Computed values

Within r²SCAN, AlFe5Ir4 [Cmmm, No. 65] is found to have a bulk modulus of 228 GPa.